Simulation summary

HSE06 on r²SCAN geometries gives an In atom (bonded to 5 O at 2.03 to 2.18 Å) in amorphous In-Ga-O with In:Ga = 2:1 (defect-free, quenched sample 5) (remark: such values missed their lab check, which had only other elements; a learned potential made the glass) a QCC C_Q for In-115 of -178 MHz. LAK on r²SCAN geometries gives an In atom (bonded to 6 O; 3.29 Å from the defect) at interstitial H (charge -1; as H on metal; nearest metals Zn at 1.8 Å, In at 2.0 Å, In at 3.3 Å, In at 3.3 Å and In at 3.4 Å) in amorphous In-Zn oxide (In:Zn = 5:1) (remark: such values missed their lab check, which had only other elements; a learned potential made the glass; usually not the lowest form at this charge) a QCC C_Q for In-115 of 174 MHz. LAK on r²SCAN geometries predicts that an In atom (with a share of the trapped electrons; neighbours O at 2.07, 2.12 and 2.17 Å; nearest metal In at 2.77 Å; 1.47 Å from the defect) at an O vacancy with one H 2.6 Å away (charge -1; as H on metal; the missing O was bonded to 3 In; the metals nearest to the vacant site are In at 1.5 Å, In at 2.0 Å, In at 2.3 Å, Ga at 3.1 Å and Zn at 3.2 Å) in amorphous In-Ga-Zn oxide (In:Ga:Zn = 2:3:1) (remark: such values missed their lab check, which had only other elements; a learned potential made the glass; metals trap two of the electrons, and in HSE06 such forms are almost never as stable as charge +1) has a QCC C_Q for In-115 of -231 MHz and an asymmetry ηQ of the quadrupole coupling tensor of 0.28. HSE06 on r²SCAN geometries predicts that an In atom (with a share of the trapped electrons; neighbours O at 2.14, 2.23, 2.25 and 2.30 Å; nearest metal Ga at 2.77 Å; 2.23 Å from the defect) at an O vacancy holding one H (charge -1; as H on metal; the missing O was bonded to 3 Ga; nearest metals Ga at 1.6 Å, In at 2.2 Å, Ga at 2.3 Å, Ga at 2.9 Å and Ga at 3.4 Å) in amorphous In-Ga oxide (In:Ga = 1:2) (remark: such values missed their lab check, which had only other elements; a learned potential made the glass; metals trap two of the electrons, and in HSE06 such forms are almost never as stable as charge +1) has a QCC C_Q for In-115 of -226 MHz and an asymmetry ηQ of the quadrupole coupling tensor of 0.59. LAK on r²SCAN geometries gives an In atom (with a share of the trapped electrons; neighbours O at 2.11, 2.17 and 2.18 Å; nearest metal In at 2.99 Å; 1.66 Å from the defect) at an O vacancy (charge 0; the missing O was bonded to 4 In; nearest metals In at 1.7 Å, In at 2.4 Å, In at 2.5 Å, In at 2.8 Å and Zn at 3.7 Å) in amorphous In-Zn-O with In:Zn = 2:1 (remark: such values missed their lab check, which had only other elements; a learned potential made the glass; includes a lasting rearrangement of the glass; the sign means little, as η is near 1) a QCC C_Q for In-115 of -302 MHz and an asymmetry ηQ of the quadrupole coupling tensor of 0.85. HSE06 on r²SCAN geometries predicts that an In atom (bonded to 5 O at 2.05 to 2.14 Å) in amorphous In-Ga-O with In:Ga = 3:1 (defect-free, quenched sample 8) (remark: such values missed their lab check, which had only other elements; a learned potential made the glass) has a QCC C_Q for In-115 of -108 MHz. HSE06 on r²SCAN geometries gives an In atom (with a share of the trapped electrons; neighbours O at 2.19, 2.22, 2.40 and 2.44 Å; nearest metal Zn at 2.94 Å; 1.94 Å from the defect) at an O vacancy with one H 2.2 Å away (charge -1; as H on metal; the missing O was bonded to 1 In and 3 Zn; the metals nearest to the vacant site are Zn at 1.5 Å, In at 1.9 Å, Zn at 2.4 Å, Zn at 2.5 Å and Zn at 3.7 Å) in amorphous phase of In-Ga-Zn-O with 2:1:2 cation stoichiometry (remark: such values missed their lab check, which had only other elements; a learned potential made the glass; metals trap two of the electrons, and in HSE06 such forms are almost never as stable as charge +1) a QCC C_Q for In-115 of -270 MHz and an asymmetry ηQ of the quadrupole coupling tensor of 0.61. LAK on r²SCAN geometries gives an In atom (neighbours O at 2.07, 2.07, 2.07 and 2.13 Å; nearest metal Zn at 3.22 Å; 2.13 Å from the defect) at an O vacancy (charge +2; the missing O was bonded to 2 In and 2 Zn; nearest metals In at 2.1 Å, In at 2.2 Å, Zn at 2.4 Å, Zn at 2.7 Å and Zn at 3.3 Å) in amorphous In-Zn-O with In:Zn = 1:1 (remark: such values missed their lab check, which had only other elements; a learned potential made the glass) a QCC C_Q for In-115 of -261 MHz and an asymmetry ηQ of the quadrupole coupling tensor of 0.81. HSE06 on r²SCAN geometries gives an In atom (bonded to 5 O; 2.98 Å from the defect) at an O vacancy holding two H (charge 0; as two H on metals; the missing O was bonded to 2 In and 1 Ga; nearest metals In at 1.8 Å, In at 2.1 Å, Ga at 2.9 Å, In at 3.2 Å and In at 3.5 Å) in amorphous phase of In-Ga-Zn-O with 10:1:1 cation stoichiometry (remark: such values missed their lab check, which had only other elements; a learned potential made the glass) a QCC C_Q for In-115 of 248 MHz. LAK on r²SCAN geometries predicts that an In atom (bonded to 6 O; to 5 O without the defect; 2.52 Å from the defect) at interstitial H (charge -1; as a hydroxyl; nearest metals In at 2.5 Å, In at 2.7 Å, In at 2.9 Å, In at 2.9 Å and In at 3.1 Å) in am-In₂O₃ (remark: such values missed their lab check, which had only other elements; a learned potential made the glass; the structure isn't a minimum in HSE06; it may ionize in a larger cell; metals trap two of the electrons, and in HSE06 such forms are almost never as stable as charge +1) has a QCC C_Q for In-115 of -135 MHz. HSE06 on r²SCAN geometries predicts that an In atom (bonded to 6 O; 2.59 Å from the defect) at interstitial H (charge +1; as a hydroxyl; nearest metals In at 2.6 Å, In at 2.6 Å, Ga at 2.6 Å, Ga at 2.7 Å and In at 3.0 Å) in amorphous phase of In-Ga-Zn-O with 3:2:1 cation stoichiometry (remark: such values missed their lab check, which had only other elements; a learned potential made the glass; the sign means little, as η is near 1) has a QCC C_Q for In-115 of -111 MHz. DFT (r2SCAN) predicts that an In atom (bonded to 6 O; 3.54 Å from the defect) at an O vacancy with one H 3.4 Å away (charge -1; as H on metal; the missing O was bonded to 4 Zn; the metals nearest to the vacant site are In at 1.8 Å, Zn at 1.9 Å, Zn at 1.9 Å, Zn at 2.7 Å and Zn at 3.1 Å) in amorphous In-Zn-O with In:Zn = 1:3 (remark: such values missed their lab check, which had only other elements; a learned potential made the glass; it may ionize in a larger cell; metals trap two of the electrons, and in HSE06 such forms are almost never as stable as charge +1) has a QCC C_Q for In-115 of -205 MHz and an asymmetry ηQ of the quadrupole coupling tensor of 0.43.